First-principles data

Task: estimate the optB88-vdW//r2SCAN+rVV10 result for the reaction O-H* + HfCl4 → O-HfCl3* + HCl on hydroxylated wurtzite ZnO(0001), with 5.6 bridging OH per nm² (1.08 nm² cell) (remark: r2SCAN+rVV10 missed its lab check on barriers; includes a rearrangement of the surface; other bonds change too; the polar slab has an unscreened field).
Answer: reaction barrier from the adsorbed state 0.94 eV

Q: What does LAK on r2SCAN geometries give for an O atom (bonded to 2 Ga and 1 Zn; 1.83 Å from the defect) at interstitial H (charge +1; as a hydroxyl; nearest metals In at 2.6 Å, Zn at 2.6 Å, Ga at 2.7 Å, In at 2.8 Å and Zn at 2.8 Å) in a-InGaZnO$_4$ (low density, 5.24 g/cc) (remark: such values missed their lab check; a learned potential made the glass)?
A: The nuclear quadrupole coupling constant C_Q of ¹⁷O is 3.24 MHz.

Q: What does ωB97M-V//ωB97X-D3(BJ) give for the gas-phase ion-pair formation e⁻ + TeH(OSiMe3) → TeH⁻ + OSiMe3⁺ (rearranged) + e⁻ (remark: not checked against measurements)?
A: The thermochemical threshold at 0 K is 6.56 eV.

Q: What does rev-vdW-DF2 with HSE06 band edges give for a Mn$_{Hf}$ center in m-HfO$_2$ (each chemical potential set to the energy per atom of the pure element) (remark: not checked against measurements)?
A: The formation energy with the Fermi level at midgap is 6.34 eV and the ground-state defect charge for E$_F$ − E$_V$ = E$_g$/2 is -1 e.

Q: What does PBEsol give for the band of the twist of CH2 bonded to C and Si (mixed with the rock of CH3 bonded to C; the lower in wavenumber of 2 such; one mode per cell) at the reacting site after the step O-H* + Si(nPr)(OMe)3 → O-Si(nPr)(OMe)2* + MeOH on amorphous SiO2 with 4.1 OH per nm² (1.5 nm² cell) (remark: such values missed their lab check in r2SCAN+rVV10; one small patch, and a learned potential made the glass; the product may have lower forms)?
A: The harmonic wavenumber is 973 1/cm.

Q: What does PBEsol + Landauer transport give for oxygen at the asymmetric (8 $\bar{9}$ 1 5)/(4 $\bar{3}$ $\bar{1}$ $\bar{1}$5) grain boundary with 86° misorientation in hexagonal close-packed ruthenium (lowest configuration found in the search, areal density 1.93 solute atoms/nm²) (remark: the same calculation in r2SCAN missed its lab check on pure metals' clean boundaries; the solute changed the boundary's structure)?
A: The Δγ$_{GB}$ (specific resistance change from the clean GB) is 0.021 fΩ m², the AR is 0.836 fΩ m², the average electron reflection coefficient, incident from the (8 $\bar{9}$ 1 5) grain is 54.8 %, the average electron reflection coefficient, incident from the (4 $\bar{3}$ $\bar{1}$ $\bar{1}$5) grain is 60.6 % and the G/A (Landauer) is 0.6901 ×10¹⁵ S/m².

Q: What does r2SCAN-D4//ωB97X-D3(BJ) give for the gas-phase dissociative ionization e⁻ + SnMe3(CH2Ph) → SnMe3 + CH2Ph⁺ + 2 e⁻ (remark: not checked against measurements)?
A: The thermochemical threshold at 0 K is 9.57 eV.

Task: estimate the r2SCAN-D4//PBE0-D3(BJ) result for the gas-phase reaction SnH3(NHtBu) → SnH3(NH2) + Me2C=CH2 (remark: not checked against measurements).
Answer: one-step activation enthalpy at 298 K 251.5 kJ/mol

Task: estimate the r2SCAN+rVV10//rev-vdW-DF2 result for the surface step Mo(CO)(ads) → Mo(ads) + CO(ads) on Mo$_5$Si$_3$(110) with Si termination (remark: this method puts whole depositions too far uphill).
Answer: reaction energy with each species adsorbed separately 0.87 eV

Q: What does LAK on r2SCAN geometries give for a Zn atom (bonded to 4 O; 2.94 Å from the defect) at an O vacancy holding one H (charge -1; as H on metal; the missing O was bonded to 3 In and 1 Zn; nearest metals Zn at 1.8 Å, In at 1.8 Å, In at 2.2 Å, Zn at 2.9 Å and In at 3.2 Å) in amorphous In-Zn oxide (In:Zn = 2:1) (remark: such values missed their lab check; a learned potential made the glass; it may ionize in a larger cell; metals trap two of the electrons, and in HSE06 such forms are almost never as stable as charge +1)?
A: The ⁶⁷Zn quadrupolar coupling constant C_Q is 22.0 MHz.

Task: estimate the r2SCAN+rVV10 result for the reaction Hf(OtBu)4 → C16H35HfO4* + H* (by C-H scission; Hf(OtBu)4 = tetrakis(tert-butoxo)hafnium) at a full inhibitor layer of 3-hexyne (bound by hexyne → C6H9* + ½ H2; 3.4 per nm²), less one molecule per cell, on clean W(110) surface (surface cell area 1.48 nm²) (remark: an unconfirmed saddle).
Answer: Bader atomic charge of the W atom taking part in the reaction, at the transition state 0.19 e, Bader atomic charge of the C atom taking part in the reaction, at the transition state -0.30 e and Bader atomic charge of the H atom taking part in the reaction, at the transition state -0.11 e

Task: estimate the RPBE//rev-vdW-DF2 result for CH$_3$CHNCH$_3$ adsorbed on NiAl(110) exposing both Al and Ni atoms (remark: the same calculation in rev-vdW-DF2 missed its lab check).
Answer: adsorbate binding energy (negative = attractive) -0.24 eV and ΔE$_f$ (vs. CH$_4$(g), NH$_3$(g), H$_2$(g)) 3.56 eV

Task: estimate the rev-vdW-DF2//r2SCAN+rVV10 result for EtCOOH adsorbed on Si(100)-(2×1), with one Cl on each dimer atom (coverage 0.85 × 10¹⁴ cm⁻², molecular state) (remark: not checked against measurements; at best metastable, as a reacted form is lower in r2SCAN+rVV10).
Answer: electronic adsorption energy ΔE$_{ads}$, exothermic negative -0.26 eV

Task: estimate the PBEsol result for TiO$_2$:Al (rutile, 2 Al_Ti + 1 V_O in 8 f.u.) (epitaxial (100) film at a biaxial strain of +1%, most stable of the arrangements tested, P1 structure) (remark: not checked against measurements).
Answer: ΔE$_{strain}$ relative to the unstrained structure 5.3 meV per formula unit and average in-plane stress (tensile positive) 2.8 GPa

Task: estimate the B2GP-PLYP-D3(BJ)//ωB97X-D3(BJ) result for the reaction TeCl(SH)(g) → Te(SH)(g) + Cl(g) (remark: not checked against measurements).
Answer: bond dissociation energy D_0 2.52 eV

Task: estimate the r2SCAN+rVV10 result for Gd–Sc co-doped polar o-phase HfO$_2$ (Pca2_1) with Gd on 3.12% and Sc on 3.12% of cation sites, compensated by vacancies on 1.56% of O sites (fully relaxed at zero stress, one Hf$_{30}$GdScO$_{63}$ special quasirandom structure, uniform switching path that exchanges the polar and spacer layers) (remark: not checked against measurements).
Answer: energy of the switched state relative to the initial state, with the dopant sites unchanged 17.8 meV per formula unit and switched charge density along c divided by two (P$_s$) 50.6 μC/cm2